r2SCAN gives GaLiS$_2$ [I$\bar{4}$2d, no. 122] (using the LiInS$_2$ cell parameters) a static dielectric constant of 8.5.